DFT (r2SCAN) run on Pd3Pt4Sb (I4/mmm) finished: E_f = -0.2 eV per atom
DFT (r2SCAN) run on Ba8Ir2Au (C2/m) finished: E_f = -0.3 eV per atom
DFT (r2SCAN) run on AgNiSe3 (C2/m) finished: E_f = -0.2 eV per atom
DFT (r2SCAN) run on KNb3O6(SeO3)2 (Pbcm) finished: E_f = -2.2 eV per atom
DFT (r2SCAN) run on Sr2NiIr3Sb4 (P-4m2) finished: E_f = -0.6 eV per atom
DFT (r2SCAN) run on Pd6Au5Sb (Immm) finished: E_f = -0.2 eV per atom
DFT (r2SCAN) run on WRh3Zn2 (P4/mmm) finished: E_f = -0.4 eV per atom
r2SCAN+rVV10 run on KHIBr (Pm) finished: E_f = -0.9 eV per atom
DFT (r2SCAN) run on Y3NbFe8 (R3m) finished: E_f = 0.0 eV per atom
DFT (r2SCAN) run on Y4NiAl12 (Im-3m) finished: E_f = -0.5 eV per atom
r2SCAN+U run on CuCoPdO4 (Imma) finished: E_f = -0.9 eV per atom
DFT (r2SCAN) run on Gd2Zn2SbAsO2 (P4mm) finished: E_f = -1.9 eV per atom